When interstitial H near the Si(111)/SiO$_2$ interface (2.0 Å deep in the amorphous SiO$_2$ measured from interface #1, number of bonds: 1 to O for charge +1 e, 1 to Si for charge -1 e) is calculated with r2SCAN meta-GGA (remark: one site in one model; its rebonding leaves an atom further out short of a bond; the defect moves or rebonds away from this site; the same calculation in HSE06 missed its lab check), the E$_t$ − E$_v$ (+1/0), Si is 0.11 eV.